DFT results

gas-phase ion-pair formation e⁻ + Ta(NtBu)(NEt2)2 → Ta(NtBu)(NEt2)⁻ + NEt2⁺ (rearranged) + e⁻
functional: B2GP-PLYP-D3(BJ)//ωB97X-D3(BJ)
remark: not checked against measurements
thermochemical threshold Eth(0 K): 8.57 eV